Task: estimate the r2SCAN result for an Al$_{3}$Zr gate on a-Al$_{2}$O$_{3}$ (remark: a learned potential made the glass).
Answer: work function of the metal surface exposed by separating the interface 4.11 eV and W$_{sep}$ (unrelaxed) 1.59 J/m^2

Task: estimate the r2SCAN result for a Pt$_{3}$Ta gate on a-ZrO$_{2}$ (remark: a learned potential made the glass).
Answer: work function of the metal surface exposed by separating the interface 4.74 eV and W$_{sep}$ (unrelaxed) 2.32 J/m^2

Q: What does r2SCAN give for Pt3Be on amorphous HfSiO4 (remark: a learned potential made the glass)?
A: The work function of the metal surface exposed by separating the interface is 5.01 eV and the W$_{sep}$ (unrelaxed) is 1.25 J/m^2.

Q: What does r2SCAN give for an Al$_{3}$Ba gate on a-HfSiO$_{4}$ (remark: a learned potential made the glass)?
A: The work function of the metal surface exposed by separating the interface is 2.24 eV and the W$_{sep}$ (unrelaxed) is 1.50 J/m^2.